Simulation summary

SrGeWO$_6$ [#149], (11$\bar{2}$0)-oriented surface, terminated by half a plane of O over half a plane of O and O, from the bulk band edges / HSE06 hybrid DFT / CBM depth below vacuum 5.02 eV
β-Al$_2$SrO$_4$ [#173], Cr$_{Al}$ center / HSE06 hybrid DFT / (2-/1-) CTL above the VBM 5.57 eV / (2-/1-) CTL below the CBM 0.26 eV